Calculated properties

## Co_i in amorphous CaMgSi2O6, charge +2 e, most stable site in each amorphous cell, cell-averaged
r²SCAN results
remark: this method missed its lab check; a learned potential made the glass
NN distance around Co: 1.91 Å